Simulation summary

formula; symmetry; method; remark; excess enthalpy over a mechanical mixture of I41/amd BaAu2O2 and I41/amd SrAu2O2 [meV/atom]
BaSrAu4O4; I-4m2; r2SCAN; doubtful: the cell and its end members may not have kept one structure; 4.899